Calculated properties

## La2PdTe3 [No. 62]
r²SCAN+rVV10 shifted to the HSE06 gap results
calculated absorption onset energy minus bandgap: 0.25 eV
photon energy at which the direct absorption coefficient reaches 10 μm⁻¹: 1.42 eV
direct absorption coefficient at 589 nm: 19 per μm
ideal solar cell efficiency η (thickness L = 0.5 μm, direct absorption): 18.9 %

## Ce2TeS2 [No. 164]
r²SCAN+rVV10 shifted to the HSE06 gap results
calculated absorption onset energy minus bandgap: 0.46 eV
photon energy at which the direct absorption coefficient reaches 10 μm⁻¹: 2.72 eV
direct absorption coefficient at 589 nm: 0.00 per μm
ideal solar cell efficiency η (thickness L = 0.5 μm, direct absorption): 6.9 %

## Tl3SmBi2Se6 [No. 12]
r²SCAN+rVV10 shifted to the HSE06 gap results
remark: 4f levels left out
calculated absorption onset energy minus bandgap: 0.65 eV
photon energy at which the direct absorption coefficient reaches 10 μm⁻¹: 2.17 eV
direct absorption coefficient at 589 nm: 7.8 per μm
ideal solar cell efficiency η (thickness L = 0.5 μm, direct absorption): 15.0 %

## CsHgBeF6 [No. 5]
r²SCAN shifted to the HSE06 gap results
calculated absorption onset energy minus bandgap: 0.07 eV
photon energy at which the direct absorption coefficient reaches 10 μm⁻¹: 2.06 eV
direct absorption coefficient at 589 nm: 13 per μm
ideal solar cell efficiency η (thickness L = 0.5 μm, direct absorption): 10.3 %

## CsCu(SO4)2 [No. 12]
r²SCAN shifted to the HSE06 gap results
calculated absorption onset energy minus bandgap: 0.14 eV
photon energy at which the direct absorption coefficient reaches 10 μm⁻¹: 2.09 eV
ideal solar cell efficiency η (thickness L = 0.5 μm, direct absorption): 21.8 %

## LiCuCl4 [No. 14]
r²SCAN+rVV10 shifted to the HSE06 gap results
calculated absorption onset energy minus bandgap: 0.17 eV
photon energy at which the direct absorption coefficient reaches 10 μm⁻¹: 2.01 eV
direct absorption coefficient at 589 nm: 17 per μm
ideal solar cell efficiency η (thickness L = 0.5 μm, direct absorption): 25.4 %

## MgSnTe2 [P3m1]
r²SCAN+rVV10 shifted to the HSE06 gap results
calculated absorption onset energy minus bandgap: 0.12 eV
photon energy at which the direct absorption coefficient reaches 10 μm⁻¹: 2.09 eV
direct absorption coefficient at 589 nm: 10 per μm
ideal solar cell efficiency η (thickness L = 0.5 μm, direct absorption): 23.9 %

## KAu3Te2 [No. 164]
r²SCAN+rVV10 shifted to the HSE06 gap results
calculated absorption onset energy minus bandgap: 0.69 eV
photon energy at which the direct absorption coefficient reaches 10 μm⁻¹: 2.31 eV
direct absorption coefficient at 589 nm: 8.8 per μm
ideal solar cell efficiency η (thickness L = 0.5 μm, direct absorption): 13.4 %

## Ag2Ti2P2S11 [No. 62]
r²SCAN+rVV10 shifted to the HSE06 gap results
calculated absorption onset energy minus bandgap: 0.62 eV
photon energy at which the direct absorption coefficient reaches 10 μm⁻¹: 2.65 eV
direct absorption coefficient at 589 nm: 0.25 per μm
ideal solar cell efficiency η (thickness L = 0.5 μm, direct absorption): 17.0 %

## Sr3Ce2ZrP6 [No. 12]
r²SCAN+rVV10 shifted to the HSE06 gap results
calculated absorption onset energy minus bandgap: 0.54 eV
photon energy at which the direct absorption coefficient reaches 10 μm⁻¹: 1.38 eV
direct absorption coefficient at 589 nm: 57 per μm
ideal solar cell efficiency η (thickness L = 0.5 μm, direct absorption): 15.2 %

## Ba5PuN4F2 [No. 38]
r²SCAN shifted to the HSE06 gap results
calculated absorption onset energy minus bandgap: 0.40 eV
photon energy at which the direct absorption coefficient reaches 10 μm⁻¹: 2.80 eV
direct absorption coefficient at 589 nm: 0.75 per μm
ideal solar cell efficiency η (thickness L = 0.5 μm, direct absorption): 17.2 %

## SrCu2O3 [Cmmm]
r²SCAN shifted to the HSE06 gap results
calculated absorption onset energy minus bandgap: 0.32 eV
photon energy at which the direct absorption coefficient reaches 10 μm⁻¹: 3.62 eV
direct absorption coefficient at 589 nm: 0.00 per μm
ideal solar cell efficiency η (thickness L = 0.5 μm, direct absorption): 1.0 %

## K8Bi2Se [No. 71]
r²SCAN shifted to the HSE06 gap+SOC results
calculated absorption onset energy minus bandgap: 0.25 eV
photon energy at which the direct absorption coefficient reaches 10 μm⁻¹: 1.74 eV
direct absorption coefficient at 589 nm: 23 per μm
ideal solar cell efficiency η (thickness L = 0.5 μm, direct absorption): 6.5 %

## HfZr2Ni4Bi2Sb2 [No. 121]
r²SCAN shifted to the HSE06 gap results
calculated absorption onset energy minus bandgap: 0.86 eV
photon energy at which the direct absorption coefficient reaches 10 μm⁻¹: 1.69 eV
direct absorption coefficient at 589 nm: 50 per μm
ideal solar cell efficiency η (thickness L = 0.5 μm, direct absorption): 7.5 %

## Bi2CuPtO6 [No. 14]
r²SCAN shifted to the HSE06 gap results
calculated absorption onset energy minus bandgap: 0.04 eV
photon energy at which the direct absorption coefficient reaches 10 μm⁻¹: 2.32 eV
direct absorption coefficient at 589 nm: 4.4 per μm
ideal solar cell efficiency η (thickness L = 0.5 μm, direct absorption): 21.5 %

## LiCa3OsO6 [No. 167]
r²SCAN shifted to the HSE06 gap results
calculated absorption onset energy minus bandgap: 0.00 eV
photon energy at which the direct absorption coefficient reaches 10 μm⁻¹: 2.84 eV
direct absorption coefficient at 589 nm: 0.00 per μm
ideal solar cell efficiency η (thickness L = 0.5 μm, direct absorption): 6.9 %

## Ba2AgTeO6 [No. 87]
r²SCAN shifted to the HSE06 gap results
calculated absorption onset energy minus bandgap: 0.10 eV
photon energy at which the direct absorption coefficient reaches 10 μm⁻¹: 1.65 eV
direct absorption coefficient at 589 nm: 14 per μm
ideal solar cell efficiency η (thickness L = 0.5 μm, direct absorption): 28.0 %

## Bi2Pd3O8 [No. 12]
r²SCAN shifted to the HSE06 gap results
calculated absorption onset energy minus bandgap: 0.36 eV
photon energy at which the direct absorption coefficient reaches 10 μm⁻¹: 2.06 eV
direct absorption coefficient at 589 nm: 13 per μm
ideal solar cell efficiency η (thickness L = 0.5 μm, direct absorption): 21.9 %

## SrGdAgS3 [No. 12]
r²SCAN shifted to the HSE06 gap results
calculated absorption onset energy minus bandgap: 0.68 eV
photon energy at which the direct absorption coefficient reaches 10 μm⁻¹: 3.16 eV
direct absorption coefficient at 589 nm: 0.11 per μm
ideal solar cell efficiency η (thickness L = 0.5 μm, direct absorption): 10.5 %

## Rb2Pb2USe6 [C2/m]
r²SCAN+rVV10 shifted to the HSE06 gap results
calculated absorption onset energy minus bandgap: 0.52 eV
photon energy at which the direct absorption coefficient reaches 10 μm⁻¹: 2.38 eV
direct absorption coefficient at 589 nm: 0.18 per μm
ideal solar cell efficiency η (thickness L = 0.5 μm, direct absorption): 14.1 %

## Ba2NdPaAs4 [No. 10]
r²SCAN+rVV10 shifted to the HSE06 gap results
remark: 4f levels left out
calculated absorption onset energy minus bandgap: 0.26 eV
photon energy at which the direct absorption coefficient reaches 10 μm⁻¹: 1.23 eV
direct absorption coefficient at 589 nm: 36 per μm
ideal solar cell efficiency η (thickness L = 0.5 μm, direct absorption): 8.1 %

## Ag3VTe4 [No. 31]
r²SCAN+rVV10 shifted to the HSE06 gap results
calculated absorption onset energy minus bandgap: 0.40 eV
photon energy at which the direct absorption coefficient reaches 10 μm⁻¹: 1.21 eV
direct absorption coefficient at 589 nm: 37 per μm
ideal solar cell efficiency η (thickness L = 0.5 μm, direct absorption): 14.9 %

## Mn2O(PO4) [P-1]
r²SCAN+U shifted to the HSE06 gap results
calculated absorption onset energy minus bandgap: 0.15 eV
photon energy at which the direct absorption coefficient reaches 10 μm⁻¹: 2.39 eV
direct absorption coefficient at 589 nm: 0.00 per μm
ideal solar cell efficiency η (thickness L = 0.5 μm, direct absorption): 13.4 %

## Sb2P5O16 [No. 7]
r²SCAN shifted to the HSE06 gap results
calculated absorption onset energy minus bandgap: 0.77 eV
photon energy at which the direct absorption coefficient reaches 10 μm⁻¹: 2.27 eV
direct absorption coefficient at 589 nm: 0.00 per μm
ideal solar cell efficiency η (thickness L = 0.5 μm, direct absorption): 6.4 %

## CaYAuTe3 [No. 63]
r²SCAN+rVV10 shifted to the HSE06 gap results
calculated absorption onset energy minus bandgap: 0.27 eV
photon energy at which the direct absorption coefficient reaches 10 μm⁻¹: 2.46 eV
direct absorption coefficient at 589 nm: 5.3 per μm
ideal solar cell efficiency η (thickness L = 0.5 μm, direct absorption): 24.5 %

## spinel ZnFeCrO4 [No. 74]
r²SCAN+U shifted to the HSE06 gap results
calculated absorption onset energy minus bandgap: 0.42 eV
photon energy at which the direct absorption coefficient reaches 10 μm⁻¹: 3.63 eV
direct absorption coefficient at 589 nm: 0.00 per μm
ideal solar cell efficiency η (thickness L = 0.5 μm, direct absorption): 5.0 %

## Ba4Ag2Mn2O2(AsO3)(AsO4)3 [No. 1]
r²SCAN+U shifted to the HSE06 gap results
calculated absorption onset energy minus bandgap: 0.25 eV
photon energy at which the direct absorption coefficient reaches 10 μm⁻¹: 4.72 eV
direct absorption coefficient at 589 nm: 0.00 per μm
ideal solar cell efficiency η (thickness L = 0.5 μm, direct absorption): 4.9 %

## Tl2Dy2NpS6 [No. 12]
r²SCAN+rVV10 shifted to the HSE06 gap results
remark: 4f levels left out
calculated absorption onset energy minus bandgap: 0.45 eV
photon energy at which the direct absorption coefficient reaches 10 μm⁻¹: 3.39 eV
direct absorption coefficient at 589 nm: 0.00 per μm
ideal solar cell efficiency η (thickness L = 0.5 μm, direct absorption): 9.9 %

## LiTl2CuSe2 [Ibam]
r²SCAN+rVV10 shifted to the HSE06 gap results
calculated absorption onset energy minus bandgap: 0.75 eV
photon energy at which the direct absorption coefficient reaches 10 μm⁻¹: 1.99 eV
direct absorption coefficient at 589 nm: 16 per μm
ideal solar cell efficiency η (thickness L = 0.5 μm, direct absorption): 13.7 %

## RaSe3 [P-421m]
r²SCAN+rVV10 shifted to the HSE06 gap results
calculated absorption onset energy minus bandgap: 0.20 eV
photon energy at which the direct absorption coefficient reaches 10 μm⁻¹: 3.00 eV
direct absorption coefficient at 589 nm: 0.78 per μm
ideal solar cell efficiency η (thickness L = 0.5 μm, direct absorption): 17.3 %

## PbSe3 [No. 11]
r²SCAN shifted to the HSE06 gap+SOC results
calculated absorption onset energy minus bandgap: 0.13 eV
photon energy at which the direct absorption coefficient reaches 10 μm⁻¹: 0.92 eV
direct absorption coefficient at 589 nm: 37 per μm
ideal solar cell efficiency η (thickness L = 0.5 μm, direct absorption): 10.4 %

## ZnAu2Br4 [No. 121]
r²SCAN+rVV10 shifted to the HSE06 gap results
calculated absorption onset energy minus bandgap: 0.02 eV
photon energy at which the direct absorption coefficient reaches 10 μm⁻¹: 3.63 eV
direct absorption coefficient at 589 nm: 3.0 per μm
ideal solar cell efficiency η (thickness L = 0.5 μm, direct absorption): 23.7 %